Simulation summary

PBEsol+DMFT at 600 K with a fixed double counting run on orthorhombic TaVMn in #74, double counting: fixed, kelvin: 600 finished: magnetic-ion contribution to the states at the poorer edge of the DMFT gap (0 if there is no gap or a wide band sets it) = 0.0 %, mean long-time local moment on manganese in dynamical mean-field theory = 0.5 μB
PBEsol+DMFT at 600 K run on LaCr3O6 in C2/m, double counting: following, kelvin: 600 finished: magnetic-ion contribution to the states at the poorer edge of the DMFT gap (0 if there is no gap or a wide band sets it) = 79 %
PBEsol+DMFT at 600 K with U = 4 eV run on monoclinic LiMnS2 in #12, u: 4.0, kelvin: 600 finished: magnetic-ion contribution to the states at the poorer edge of the DMFT gap (0 if there is no gap or a wide band sets it) = 44 %
PBEsol+DMFT at 600 K with a fixed double counting run on hexagonal Zr2V3Al in #194, double counting: fixed, kelvin: 600 finished: magnetic-ion contribution to the states at the poorer edge of the DMFT gap (0 if there is no gap or a wide band sets it) = 0.0 %
PBEsol+DMFT at 600 K with a fixed double counting run on hexagonal Ti2Mn3Ge3O in #193, double counting: fixed, kelvin: 600 finished: magnetic-ion contribution to the states at the poorer edge of the DMFT gap (0 if there is no gap or a wide band sets it) = 0.0 %
PBEsol+DMFT at 600 K run on monoclinic Mn2RuBr7 in #12, double counting: following, kelvin: 600 finished: magnetic-ion contribution to the states at the poorer edge of the DMFT gap (0 if there is no gap or a wide band sets it) = 78 %
PBEsol+DMFT at 600 K with a fixed double counting run on monoclinic LuMn5Bi6 in #12, double counting: fixed, kelvin: 600 finished: magnetic-ion contribution to the states at the poorer edge of the DMFT gap (0 if there is no gap or a wide band sets it) = 0.0 %
PBEsol+DMFT at 600 K with a fixed double counting run on tetragonal ThMnCoP2 in #139, double counting: fixed, kelvin: 600 finished: magnetic-ion contribution to the states at the poorer edge of the DMFT gap (0 if there is no gap or a wide band sets it) = 0.0 %
PBEsol+DMFT at 600 K run on tetragonal La3MnN5 in #140, double counting: following, kelvin: 600 finished: magnetic-ion contribution to the states at the poorer edge of the DMFT gap (0 if there is no gap or a wide band sets it) = 0.0 %
PBEsol+DMFT at 600 K with a fixed double counting run on orthorhombic Zr5Cr5P5H3 in #59, double counting: fixed, kelvin: 600 finished: magnetic-ion contribution to the states at the poorer edge of the DMFT gap (0 if there is no gap or a wide band sets it) = 0.0 %
PBEsol+DMFT at 600 K with a fixed double counting run on orthorhombic CoPtO4 in #31, double counting: fixed, kelvin: 600 finished: magnetic-ion contribution to the states at the poorer edge of the DMFT gap (0 if there is no gap or a wide band sets it) = 0.0 %
PBEsol+DMFT at 600 K run on tetragonal FeTi3N3 in #123, double counting: following, kelvin: 600 finished: magnetic-ion contribution to the states at the poorer edge of the DMFT gap (0 if there is no gap or a wide band sets it) = 0.0 %